Calculated properties

TmRh2P2 (space group P-3m1); PBEsol, quasi-harmonic to first order; mean linear thermal expansion from 300 to 1000 K by PBEsol: 8.6 10⁻⁶/K; mean linear thermal expansion at 300 K by PBEsol: 7.9 10⁻⁶/K; mean Grüneisen parameter at 300 K by PBEsol: 1.60; thermal pressure coefficient at 300 K by PBEsol: 3.69 MPa/K
MgWP2 (space group P-6m2); r2SCAN+rVV10; net magnetic moment: 0.00 μB/atom
hexagonal BaHgSi (space group #194); r²SCAN; spin polarisation of the current, negative for the minority spin: 0.0 %
NaRh2P2 (space group I4/mmm); r²SCAN; volume: 15.3 Å³/atom
triclinic CaZn(SCN)₄ (space group #2); r2SCAN, of the electrons alone, at long wavelengths; refractive index: 1.783; birefringence: 0.464
orthorhombic CaZnSi₂ (space group #63); LDA; formation energy: -0.38 eV/atom
orthorhombic ZrCoC₂ (space group #38); r²SCAN; net magnetic moment: 0.00 μB/atom
hexagonal NaPtB (space group #194); r²SCAN; formation energy: -0.27 eV/atom
monoclinic RbZrCl₅ (space group #12); r2SCAN+rVV10 (remark: without LO-TO splitting); highest zone-center phonon frequency: 337 cm-1
rhombohedral NaLi₃Zn₂I₈ (space group #166); r2SCAN+rVV10; formation energy: -1.05 eV/atom
cubic Ni₂BeGa (space group #225); r²SCAN; density: 7.78 g/cm³; energy above competing phases: 59 meV/atom; cohesive energy: 4.36 eV/atom; states at Fermi level: 0.51 per eV per atom
rhombohedral NaMgH₃ (space group #167); HSE06; computed least direct gap: 4.88 eV